Calculated properties

- TaZr$_2$Hf$_3$N$_6$ (No. 12): r2SCAN permittivity at 633 nm (ε1) -19, permittivity at 633 nm (ε2) 4.7